First-principles data

Calculations on Ag2TeO4 (C2/c, monoclinic) with DFT-r2SCAN yield a cell volume per atom of 13.7 Å³ per atom.